Computed values

With r2SCAN+rVV10 with HSE06 band edges, we obtain for the PrAlO3(0001)/Si2N2O(110) interface (remark: 4f levels left out) a valence band step from the substrate to the film of -2.15 eV and a conduction band step from the substrate to the film of -3.35 eV.
Calculations on FeF2(001) grown on BeO2H2(001) with r2SCAN+rVV10 yield a work of separation of 1.14 J m-2, a shortest distance across the interface of 1.63 Å and an interface dipole barrier of -0.900 eV.
Calculations on YN(100) grown on hexagonal CdS(11-20) with r2SCAN+rVV10 yield a work of separation of 0.714 J m-2, a shortest distance across the interface of 2.36 Å and an interface dipole barrier of -1.96 eV.
Calculations on Al(111) grown on LaNi2(111) with r2SCAN+rVV10 yield a shortest distance across the interface of 2.41 Å.
With r²SCAN, we obtain for ScHf5 (P-62m) a ρ of 11.56 g/cm^3, a formation energy with respect to competing phases of -1 meV/atom, a cohesive energy (E_coh) of 6.03 eV/atom and a D(E_F) of 0.60 per eV per atom.